Compound  Symmetry  Functional  Result
HfZrCSb  P-6m2  r²SCAN  average QTAIM charge of Hf 1.72 e; average QTAIM charge of Zr 1.63 e; average QTAIM charge of C -2.24 e; average QTAIM charge of Sb -1.10 e
Ti2TaZnC  P4/mmm  r²SCAN  average QTAIM charge of Ti 1.32 e; average QTAIM charge of Ta 0.83 e; average QTAIM charge of Zn -1.13 e; average QTAIM charge of C -2.35 e
CsTmZnTe3  Cmcm  r²SCAN+rVV10  average QTAIM charge of Cs 0.78 e; average QTAIM charge of Tm 1.81 e; average QTAIM charge of Zn 0.53 e; average QTAIM charge of Te -1.04 e
Ti4CO  I41md  r²SCAN  average QTAIM charge of Ti 0.98 e; average QTAIM charge of C -2.40 e; average QTAIM charge of O -1.53 e
YPdIn4  Cmcm  r²SCAN  average QTAIM charge of Y 1.62 e; average QTAIM charge of Pd -1.10 e; average QTAIM charge of In -0.13 e
Ba2P2O7  Amm2  r²SCAN  average QTAIM charge of Ba 1.71 e; average QTAIM charge of P 3.85 e; average QTAIM charge of O -1.59 e
CrNbO4  C2/m  r²SCAN+U  average QTAIM charge of Cr 1.93 e; average QTAIM charge of Nb 2.78 e; average QTAIM charge of O -1.18 e
HoPtSi  Pnma  r²SCAN  average QTAIM charge of Ho 1.68 e; average QTAIM charge of Pt -1.76 e; average QTAIM charge of Si 0.08 e
NiAsO4·H2O  C2/c  r²SCAN+U  average QTAIM charge of Ni 1.56 e; average QTAIM charge of H 0.65 e; average QTAIM charge of As 2.84 e; average QTAIM charge of O -1.14 e
Cs2RbTiBr6  Pmmn  r²SCAN+U+rVV10  average QTAIM charge of Cs 0.87 e; average QTAIM charge of Rb 0.83 e; average QTAIM charge of Ti 1.82 e; average QTAIM charge of Br -0.73 e
CrMn3N  Pmn21  r²SCAN  average QTAIM charge of Cr 0.39 e; average QTAIM charge of Mn 0.42 e; average QTAIM charge of N -1.64 e
La2Co15Cu2  R-3m  r²SCAN  average QTAIM charge of La 1.45 e; average QTAIM charge of Co -0.18 e; average QTAIM charge of Cu -0.13 e
PbGa2Br8  C2/m  r²SCAN+rVV10  average QTAIM charge of Pb 1.22 e; average QTAIM charge of Ga 1.40 e; average QTAIM charge of Br -0.50 e
CeB2O4Cl  P-1  r²SCAN+U  average QTAIM charge of Ce 2.26 e; average QTAIM charge of B 2.43 e; average QTAIM charge of O -1.59 e; average QTAIM charge of Cl -0.75 e
Y5Rh2Sb  I4/mcm  r²SCAN  average QTAIM charge of Y 1.39 e; average QTAIM charge of Rh -2.41 e; average QTAIM charge of Sb -2.15 e
Ba2CaAu2  P4/mbm  r²SCAN  average QTAIM charge of Ba 1.12 e; average QTAIM charge of Ca 0.83 e; average QTAIM charge of Au -1.54 e
Sr2BiInS5  Cmc21  r²SCAN+rVV10  average QTAIM charge of Sr 1.56 e; average QTAIM charge of Bi 1.33 e; average QTAIM charge of In 1.29 e; average QTAIM charge of S -1.15 e
C8H18N2NiO6  P21  r²SCAN+rVV10  average QTAIM charge of N -1.10 e; average QTAIM charge of H 0.22 e; average QTAIM charge of Ni 1.30 e; average QTAIM charge of C 0.58 e; average QTAIM charge of O -1.27 e
LaY2ScSb4  P2/m  r²SCAN+rVV10  average QTAIM charge of La 1.54 e; average QTAIM charge of Y 1.73 e; average QTAIM charge of Sc 1.62 e; average QTAIM charge of Sb -1.66 e
MnTiN2  I41/amd  r²SCAN  average QTAIM charge of Mn 1.43 e; average QTAIM charge of Ti 1.97 e; average QTAIM charge of N -1.70 e
Sc2Pt5Zn  Pbam  r²SCAN  average QTAIM charge of Sc 1.71 e; average QTAIM charge of Pt -0.77 e; average QTAIM charge of Zn 0.45 e
BaAg2SiSe4  I222  r²SCAN+rVV10  average QTAIM charge of Ag 0.30 e; average QTAIM charge of Ba 1.49 e; average QTAIM charge of Si 2.23 e; average QTAIM charge of Se -1.08 e
Ba3La4O9  R3  r²SCAN  average QTAIM charge of Ba 1.53 e; average QTAIM charge of La 2.05 e; average QTAIM charge of O -1.42 e
Tl6AtBr5  C2/m  r²SCAN+rVV10  average QTAIM charge of Tl 0.64 e; average QTAIM charge of At -0.50 e; average QTAIM charge of Br -0.67 e
ZrCu3  Fm-3m  r²SCAN  average QTAIM charge of Zr 1.57 e; average QTAIM charge of Cu -0.52 e
KMn5Cl12  P21/m  r²SCAN+U+rVV10  average QTAIM charge of K 0.84 e; average QTAIM charge of Mn 1.48 e; average QTAIM charge of Cl -0.69 e
ZrPdPtAu  I-4m2  r²SCAN  average QTAIM charge of Zr 1.87 e; average QTAIM charge of Pd -0.39 e; average QTAIM charge of Pt -0.86 e; average QTAIM charge of Au -0.62 e
C9H18S2Te  P21  r²SCAN+rVV10  average QTAIM charge of C -0.10 e; average QTAIM charge of H 0.03 e; average QTAIM charge of Te 0.40 e; average QTAIM charge of S -0.06 e
Sc6Zn3Al  P21/m  r²SCAN  average QTAIM charge of Sc 1.27 e; average QTAIM charge of Zn -1.82 e; average QTAIM charge of Al -2.16 e
PbGaNpCl6  P-31c  r²SCAN+U  average QTAIM charge of Pb 1.34 e; average QTAIM charge of Ga 0.80 e; average QTAIM charge of Np 2.11 e; average QTAIM charge of Cl -0.71 e
NbVMo2  Fm-3m  r²SCAN  average QTAIM charge of Nb 0.51 e; average QTAIM charge of V 0.69 e; average QTAIM charge of Mo -0.60 e
Sc5GeSe5  C2/m  r²SCAN  average QTAIM charge of Sc 1.70 e; average QTAIM charge of Ge -1.88 e; average QTAIM charge of Se -1.32 e